Calculated properties

DFT (PBE) run on monoclinic Pb3ZrTi2O9 (space group Pm), Sb dopant on a Pb site (4-fold site), sublattice concentration 1/6 (remark: doubtful) finished: total magnetic moment per cell = 1 μB
DFT (PBEsol) run on trigonal GaSb (space group P3m1), neutral Ga monovacancy, cell size N_atoms = 36 (remark: doubtful) finished: total magnetic moment per cell = 0.000 μB, maximum local spin moment = 0.000 μB
DFT (PBEsol) run on hexagonal Ba3S2Se (space group P-6m2), La dopant on a Ba site (next to 3 S and 3 Se), 16.7% La-doped (remark: doubtful) finished: total magnetic moment per cell = 0.500 μB, maximum local spin moment = 0.125 μB
AM05 run on In2Al2Se3Te3, neutral Te-on-In antisite (5-fold site) in a sheet, cell size N_atoms = 20 (remark: doubtful) finished: total magnetic moment per cell = 0.333 μB, maximum local spin moment = 0.095 μB
PBE+D3(BJ) run on orthorhombic Cu3BiSe2O8Cl (space group Pmmn), neutral Cu-on-Se antisite, cell size N_atoms = 30 (remark: doubtful: the moment doesn't fit the electron count, so bands are partly filled on this k-mesh) finished: total magnetic moment per cell = 3.346 μB, maximum local spin moment = 0.536 μB
DFT (PBEsol) run on trigonal BaCa2Sb2 (space group P-3m1), neutral Ca monovacancy, cell size N_atoms = 30 (remark: doubtful: the moment doesn't fit the electron count, so bands are partly filled on this k-mesh) finished: total magnetic moment per cell = 1.704 μB, maximum local spin moment = 0.289 μB
DFT (PBE) run on CdHgSSe (space group P3m1), As substituting for Se, 1 in 9 (remark: doubtful) finished: total magnetic moment per cell = 0.001 μB, maximum local spin moment = 0.000 μB
TPSS run on monoclinic MgTiO3 (space group C2/m), P dopant on an O site (3-fold site), sublattice concentration 1/18 finished: total magnetic moment per cell = 1 μB, maximum local spin moment = 0.379 μB
DFT (PBE) run on trigonal In5GaP6 (space group P3m1), neutral In self-interstitial, cell size N_atoms = 36 (remark: doubtful) finished: total magnetic moment per cell = 0.000 μB, maximum local spin moment = 0.000 μB
r2SCAN meta-GGA run on monoclinic Al2S3 (space group Cc), Cl dopant on a S site (site 3 of 3), sublattice concentration 1/18 finished: total magnetic moment per cell = 1 μB, maximum local spin moment = 0.240 μB
DFT (PBEsol) run on GeCrTe3, Al substituting for Cr in a sheet, 1 in 6 (remark: doubtful) finished: total magnetic moment per cell = 15 μB
DFT (PBE) run on tetragonal CuAlCr4S8 (space group I-4m2), Ni dopant on a Cr site, sublattice concentration 1/8 (remark: doubtful) finished: total magnetic moment per cell = 20 μB